First-principles data

Crystal & Symmetry & System & Method & Result \\
\hline
Pd5 Ti3 & P4/mmm & ε = +2.4% along [100], all other strain components zero & PET-OMat-S (machine-learned potential) & E_strain 4.860 meV atom⁻¹; uniaxial stress (tension positive) 4.083 GPa \\
Ge2 Ru1 & I4/mcm & - & DFT-LDA & DOS within ~0.4 eV of EF 0.541 states/eV per atom \\